Task: estimate the TASK on r²SCAN geometries result for heavily germanium-doped BAs (F-43m, 2.3×10²¹ dopant atoms/cm³ on 6.25% of the arsenic sites) (neutral dopants in a periodic supercell, undoped r2SCAN lattice parameters, without SOC) (remark: not checked against measurements).
Answer: Fermi level depth below the valence band maximum (undoped host, rigid-band approximation, same hole concentration) 0.669 eV and density of states at the Fermi energy for a rigid-band model of the pristine host with equal hole density 5.8e+21 per eV per cm³

Task: estimate the LAK on r²SCAN geometries result for Mg-doped InAlP2 (P-4m2, 1.4×10²¹ cm⁻³, 12.5% of In sites substituted) (ordered alloy phase, periodic dopants in the neutral charge state, undoped r2SCAN lattice vectors, spin-orbit effects omitted) (remark: not checked against measurements).
Answer: distance of EF below the VB edge 0.248 eV and conduction band minimum relative to the Fermi level 2.620 eV

Q: What does TASK on r²SCAN geometries give for InSb (space group F-43m) doped with 2.3×10²⁰ cm⁻³ Be occupying 1.56% of the In sublattice (neutral dopants in a periodic supercell, lattice constants fixed at the undoped r2SCAN+rVV10 values, without SOC) (remark: not checked against measurements)?
A: The Fermi level depth below the valence band maximum (undoped host, rigid-band approximation, same hole concentration) is 0.134 eV and the density of states at the Fermi energy for a rigid-band model of the pristine host with equal hole density is 2.6e+21 per eV per cm³.

Task: estimate the TASK on r²SCAN geometries result for GaSb (F-43m) with Sn on 3.12% of the Sb sites (5.5×10²⁰ cm⁻³) (periodic array of neutral dopants, at the undoped r2SCAN+rVV10 lattice, no spin-orbit coupling) (remark: not checked against measurements).
Answer: distance of EF below the VB edge 0.263 eV and conduction band minimum relative to the Fermi level 1.128 eV

Q: What does HSE06 on r²SCAN geometries give for InAlP2 (P-4m2) with 3.12% of the P sites occupied by C (6.8×10²⁰ cm⁻³) (ordered alloy phase, periodic dopants in the neutral charge state, undoped r2SCAN lattice vectors, spin-orbit effects omitted) (remark: not checked against measurements)?
A: The Fermi level depth below the valence band maximum (undoped host, rigid-band approximation, same hole concentration) is 0.219 eV and the density of states at the Fermi energy for a rigid-band model of the pristine host with equal hole density is 6.5e+21 per eV per cm³.

Q: What does LAK on r²SCAN geometries give for Si3Ge (space group P-4m2) in which Tl replaces 6.25% of the Ge atoms (7.5×10²⁰ cm⁻³) (ordered alloy phase, periodic dopants in the neutral charge state, undoped r2SCAN lattice vectors, spin-orbit effects omitted) (remark: not checked against measurements)?
A: The Fermi level depth below the valence band maximum (undoped host, rigid-band approximation, same hole concentration) is 0.279 eV and the density of states at the Fermi energy for a rigid-band model of the pristine host with equal hole density is 4.5e+21 per eV per cm³.

Task: estimate the r2SCAN result for InAlP2 (space group P-4m2) in which Zn replaces 3.12% of the Al atoms (3.4×10²⁰ cm⁻³) (ordered alloy phase, periodic dopants in the neutral charge state, undoped r2SCAN lattice vectors, spin-orbit effects omitted) (remark: not checked against measurements).
Answer: Fermi level depth below the valence band maximum (undoped host, rigid-band approximation, same hole concentration) 0.151 eV and density of states at the Fermi energy for a rigid-band model of the pristine host with equal hole density 4.2e+21 per eV per cm³

Task: estimate the r2SCAN result for InAlP2 (space group P-4m2) in which Zn replaces 6.25% of the Al atoms (6.8×10²⁰ cm⁻³) (ordered alloy phase, periodic dopants in the neutral charge state, undoped r2SCAN lattice vectors, spin-orbit effects omitted) (remark: not checked against measurements).
Answer: Fermi level depth below the valence band maximum (undoped host, rigid-band approximation, same hole concentration) 0.213 eV and density of states at the Fermi energy for a rigid-band model of the pristine host with equal hole density 6.8e+21 per eV per cm³

Task: estimate the TASK on r²SCAN geometries result for heavily zinc-doped BAs (F-43m, 1.1×10²¹ dopant atoms/cm³ on 3.12% of the boron sites) (neutral dopants in a periodic supercell, undoped r2SCAN lattice parameters, without SOC) (remark: not checked against measurements).
Answer: distance of EF below the VB edge 0.401 eV and conduction band minimum relative to the Fermi level 1.814 eV

Q: What does LAK on r²SCAN geometries give for heavily germanium-doped GaSb (F-43m, 1.1×10²¹ dopant atoms/cm³ on 6.25% of the antimony sites) (neutral dopants in a periodic supercell, lattice constants fixed at the undoped r2SCAN+rVV10 values, without SOC) (remark: not checked against measurements)?
A: The distance of EF below the VB edge is 0.382 eV and the conduction band minimum relative to the Fermi level is 1.065 eV.

Q: What does LAK on r²SCAN geometries give for AlAs (space group F-43m) doped with 6.8×10²⁰ cm⁻³ Zn occupying 3.12% of the Al sublattice (neutral dopants in a periodic supercell, undoped r2SCAN lattice parameters, without SOC) (remark: not checked against measurements)?
A: The Fermi level depth below the valence band maximum (undoped host, rigid-band approximation, same hole concentration) is 0.146 eV and the density of states at the Fermi energy for a rigid-band model of the pristine host with equal hole density is 6.9e+21 per eV per cm³.

Q: What does TASK on r²SCAN geometries give for CdTe (space group F-43m) doped with 9.0×10²⁰ cm⁻³ P occupying 6.25% of the Te sublattice (neutral dopants in a periodic supercell, lattice constants fixed at the undoped r2SCAN+rVV10 values, without SOC) (remark: not checked against measurements)?
A: The Fermi energy measured down from the top of the valence band in the dopant-free host with as many holes and a uniform neutralizing background is 0.198 eV.

Task: estimate the HSE06 on r²SCAN geometries result for AlP (space group F-43m) doped with 7.6×10²⁰ cm⁻³ Cd occupying 3.12% of the Al sublattice (neutral dopants in a periodic supercell, undoped r2SCAN lattice parameters, without SOC) (remark: not checked against measurements).
Answer: Fermi energy measured down from the top of the valence band in the dopant-free host with as many holes and a uniform neutralizing background 0.139 eV

Q: What does r2SCAN give for GaAlAs2 (P-4m2) with Zn on 3.12% of the Al sites (3.4×10²⁰ cm⁻³) (ordered alloy, periodic array of neutral dopants, at the undoped r2SCAN lattice, no spin-orbit coupling) (remark: not checked against measurements)?
A: The distance of EF below the VB edge is 0.118 eV and the conduction band minimum relative to the Fermi level is 1.522 eV.

Q: What does LAK on r²SCAN geometries give for heavily germanium-doped BP (F-43m, 1.3×10²¹ dopant atoms/cm³ on 3.12% of the phosphorus sites) (neutral dopants in a periodic supercell, undoped r2SCAN lattice parameters, without SOC) (remark: not checked against measurements)?
A: The Fermi energy measured down from the top of the valence band in the dopant-free host with as many holes and a uniform neutralizing background is 0.359 eV.

Task: estimate the LAK on r²SCAN geometries result for ZnSe (F-43m) with P on 1.56% of the Se sites (3.4×10²⁰ cm⁻³) (periodic array of neutral dopants, at the undoped r2SCAN lattice, no spin-orbit coupling) (remark: not checked against measurements).
Answer: distance of EF below the VB edge 0.077 eV and conduction band minimum relative to the Fermi level 2.340 eV